Computed values

BaRu2Ge2 (Fddd)
functional: r2SCAN meta-GGA
ΔE_f: -0.54 eV per atom